Simulation summary

[r²SCAN+rVV10//rev-vdW-DF2] Ti(CH₃) on Al(CH₃)-covered, Al-terminated Al₃Ti(110) (Al(CH₃) coverage 5.7 nm⁻²), cell cross-section 1.4 nm^2 (remark: the same calculation in rev-vdW-DF2 missed its lab check on clean surfaces; the layer has a lower arrangement that the search missed; the search may have missed a lower arrangement of the layer): E_form (ref. Ti(s), CH₄(g), H₂(g)) = 0.09 eV, coverage-induced change in adsorption energy from the clean surface (positive if weaker) = -0.39 eV
[rev-vdW-DF2] SiH₃SiHSiH₃ on CH₂CHCH₂-covered, Si-terminated NiSi₂(111) (CH₂CHCH₂ coverage 5.2 nm⁻²), cell cross-section 1.15 nm^2 (remark: this method missed its lab check on clean surfaces; the surface itself rearranges; the layer has a lower arrangement that the search missed; the search may have missed a lower arrangement of the layer): formation energy ΔE_f with respect to gaseous SiH₄ and H₂ = 0.61 eV, coverage-induced change in adsorption energy from the clean surface (positive if weaker) = 1.46 eV
[HISS] self-trapped holes (a peroxide at charge +2) in amorphous Ga-Zn oxide (Ga:Zn = 1:5), on atoms within a few Å of an O site at the top of the valence band, originally bonded to Zn at 1.90 Å, Zn at 1.98 Å, Zn at 1.98 Å, Zn at 2.01 Å, Fermi level at the conduction band minimum, against the perfect film (remark: a learned potential made the glass; not checked against measurements, and a related check on crystals missed; a single hole may be bound too weakly; one site in one model; includes a lasting rearrangement of the glass): defect formation energy E^f[X^q] for q = +1 = 2.73 eV
[r²SCAN+rVV10//rev-vdW-DF2] CH₃C(CH₂)NC(CH₃)NCH(CH₂)CH₂(ads) on NiAl(100) with Al termination (remark: the same calculation in rev-vdW-DF2 missed its lab check): energy of formation from CH₄(g), NH₃(g) and H₂(g) = 5.29 eV
[r²SCAN+rVV10//rev-vdW-DF2] SiF₂N(CH₃)₂ on the Si/Ti-terminated C54 TiSi₂(131) surface (a < b < c setting) (remark: the same calculation in rev-vdW-DF2 missed its lab check): formation energy relative to CH₄(g), NH₃(g), SiH₄(g), HF(g) and H₂(g) = -3.30 eV
[DD-PBE0] self-trapped holes (a peroxide at charge +2) in amorphous Ga-Zn oxide (Ga:Zn = 2:1), arithmetic mean over sites at the VB maximum, E_C − E_F = 0, reference: pristine film (remark: a learned potential made the glass; not checked against measurements, and a related check on crystals missed): defect formation energy E^f[X^q] for q = +2 = 6.00 eV
[rev-vdW-DF2] adsorbed CH₃CH(CH₃)C(CH₃)CH₃ on Al/Ru-terminated RuAl(110) (remark: this method missed its lab check; some starts fell apart, so it may be short-lived): formation energy ΔE_f with respect to gaseous CH₄ and H₂ = 3.28 eV
[HISS] near-interface oxygen vacancy in the a-Al₂O₃/ZnO(11-20) stack, 0.6 Å into the ZnO from interface 2, at a site bonded to 1 Al + 3 Zn, Fermi level at the VBM of ZnO, against O2 molecules (remark: one site in one model; not checked against measurements): E^f (q = +2) = -1.65 eV, E^f (q = +1) = 1.70 eV, E^f (q = 0) = 4.66 eV
[RPBE//rev-vdW-DF2] Ir(CH₂CHCH₂)(CH₂CCH₂) adsorbed on Si-terminated IrSi(011) (b < a < c) precovered with 15.3 Si nm⁻², cell cross-section 1.57 nm^2 (remark: the same calculation in rev-vdW-DF2 missed its lab check on clean surfaces; the surface itself rearranges; the layer is metastable): E_form (ref. Ir(s), CH₄(g), H₂(g)) = 6.14 eV
[rev-vdW-DF2] Ir(cod) adsorbed on Ir(100), cod: 1,5-cyclooctadiene (remark: this method missed its lab check): E_form (ref. Ir(s), CH₄(g), H₂(g)) = 5.73 eV
[HSE06] O interstitial near the o-Hf₀.₅Zr₀.₅O₂(100)/a-SiO₂ interface, 4.8 Å into the amorphous SiO2 from interface 1, bonded to 2 Si at charge 0, bonded to 2 Si at charge -2, Fermi level at the VBM of orthorhombic Hf0.5Zr0.5O2, against O2 molecules (remark: one site in one model; the defect moves or rebonds away from this site; not checked against measurements): E^f (q = 0) = 1.84 eV
[r²SCAN] C vacancy near the interface of a SiO₂ layer on 4H-SiC(1-100), 0.2 Å into the 4H-SiC from interface 1, at a site bonded to 1 O + 3 Si, Fermi level at the VBM of 4H-SiC, against graphite (remark: one site in one model; the defect moves or rebonds away from this site; its rebonding leaves an atom further out short of a bond; not converged with the cell's size; not checked against measurements): E^f (q = -2) = 4.41 eV
[r²SCAN+rVV10//rev-vdW-DF2] Rh(Me-amd) adsorbed on Si-terminated MnP-type RhSi(011) (axes b < a < c) precovered with 15.2 Si per nm², 1.58 nm² cell, Me-amd: N,N'-dimethylacetamidinate (remark: the same calculation in rev-vdW-DF2 missed its lab check on clean surfaces): formation energy (reference phases: Rh(s), CH₄(g), NH₃(g), H₂(g)) = 2.15 eV, coverage-induced change in adsorption energy from the clean surface (positive if weaker) = -1.30 eV
[r²SCAN] interstitial H near the interface of non-crystalline SiO₂ on β-Ga₂O₃(-201), 5.2 Å into the β-Ga2O3 from interface 2, bonded to 1 O at charge +1, bonded to 2 Ga at charge -1, Fermi level at the VBM of β-Ga2O3, against H2 molecules (remark: one site in one model; not checked against measurements): E^f (q = -1) = 4.14 eV
[HISS] Cl on O's site in amorphous In-Ga-Zn oxide (In:Ga:Zn = 3:2:1), at an O site originally bonded to Ga at 1.88 Å, Ga at 1.89 Å, In at 2.25 Å, In at 2.29 Å, Fermi level at the conduction band minimum, against ½Cl2 and ½O2 (remark: a learned potential made the glass; not checked against measurements; one site in one model; includes a lasting rearrangement of the glass): defect formation energy E^f[X^q] for q = +1 = 2.59 eV
[DD-PBE0] chlorine substituting for oxygen in amorphous In₂O₃, O site with original O–In bond lengths of 2.10, 2.18, 2.21 and 2.22 Å, E_F at the CBM, referenced to ½Cl₂ and ½O₂ (remark: a learned potential made the glass; not checked against measurements; one site in one model; includes a lasting rearrangement of the glass): defect formation energy E^f[X^q] for q = +1 = 1.11 eV
[r²SCAN] interstitial oxygen near the interfaces of a HfO₂/SiO₂ bilayer dielectric on Si(001), 0.6 Å into the Si from interface 1, the upper (001) face of Si against SiO2, bonded to 2 Si at charge 0, bonded to 2 Si at charge -2, Fermi level at the VBM of Si, against O2 molecules (remark: one site in one model; its rebonding leaves an atom further out short of a bond; its depth differs with its charge; not checked against measurements): E^f (q = -2) = -0.35 eV
[optB88-vdW//rev-vdW-DF2] SiH₃SiH₂SiH₂* on Ni/Si-terminated NiSi(111) precovered with 8.6 CO/nm², cell cross-section 1.16 nm^2 (remark: the same calculation in rev-vdW-DF2 missed its lab check on clean surfaces; the surface itself rearranges; the layer rearranges into a higher form than its reference, and a lower one may exist): formation energy ΔE_f with respect to gaseous SiH₄ and H₂ = -0.47 eV, coverage-induced change in adsorption energy from the clean surface (positive if weaker) = 0.53 eV
[HSE06] V_O+H complex in a-InWO with In:W = 14:1, mean across sites, E_F at CBM, reservoirs ½O₂ and ½H₂ (remark: a learned potential made the glass; not checked against measurements; single trapped electrons weren't searched, and may be lower in hybrids): defect formation energy E^f[X^q] for q = +1 = 2.63 eV
[r²SCAN+rVV10//rev-vdW-DF2] SiCl adsorbate on a tetragonal WSi₂(112) slab with Si termination and a pre-existing O adlayer of 12.9 atoms nm⁻², cell cross-section 1.24 nm^2 (remark: the same calculation in rev-vdW-DF2 missed its lab check on clean surfaces; the surface itself rearranges; the layer rearranges into a higher form than its reference, and a lower one may exist; an adsorbed state may be short-lived; may include a further rebuilding of the surface): energy of formation from SiH₄(g), HCl(g) and H₂(g) = -0.65 eV, coverage-induced change in adsorption energy from the clean surface (positive if weaker) = 0.51 eV
[HSE06] interstitial O near the a-HfO₂/a-InGaZn₄O₇ interface, 0.1 Å into the amorphous InGaZn4O7 from interface 2, bonded to 2 O at charge +2, bonded to 1 Ga + 1 Hf + 1 Zn at charge -2, Fermi level at the VBM of amorphous InGaZn4O7, against O2 molecules (remark: one site in one model; not checked against measurements): E^f (q = +2) = -1.38 eV, E^f (q = +1) = -0.98 eV, E^f (q = 0) = 0.74 eV, E^f (q = -1) = 3.06 eV
[HISS] H_i in a-In-Sn-Zn-O (In:Sn:Zn = 1:1:1), site-averaged, E_F at the CBM, relative to ½H₂ (remark: a learned potential made the glass; not checked against measurements; some of its traps are shallow in r2SCAN, and may ionise in a larger cell): defect formation energy E^f[X^q] for q = -1 = 0.41 eV
[RPBE//rev-vdW-DF2] SiH₃SiH₂SiH₂ adsorbate on a tetragonal MoSi₂(112) slab with Si termination and a pre-existing F adlayer of 14.5 atoms nm⁻², cell cross-section 1.24 nm^2 (remark: the same calculation in rev-vdW-DF2 missed its lab check on clean surfaces; the surface itself rearranges; the layer rearranges into a higher form than its reference, and a lower one may exist; the layer has a lower arrangement that the search missed; may include a further rebuilding of the surface): formation energy ΔE_f with respect to gaseous SiH₄ and H₂ = 1.37 eV, coverage-induced change in adsorption energy from the clean surface (positive if weaker) = 1.56 eV
[HISS] In vacancy in the interface region of Al₂O₃ on In-terminated InP(001), 1.2 Å into the InP from interface 1, the upper cation-terminated (001) face of InP against Al2O3, at a site bonded to 2 O + 2 P, Fermi level at the VBM of InP, against tetragonal In (remark: one site in one model; the defect moves or rebonds away from this site; a hybrid's energy for a metal is a doubtful reference; not checked against measurements): E^f (q = 0) = 2.73 eV